| Compound | Case | Method | Length of the new silicon–nitrogen bond in the reaction product [Å] |
|---|---|---|---|
| β-phase Si3N4(0001) at coverages of 6.0 NH2 nm⁻² and 6.0 NH nm⁻² | reaction N-H* + SiMe4 → N-SiMe3* + CH4 (first ligand exchange), 1.50 nm² cell | r2SCAN+rVV10 | 1.72 |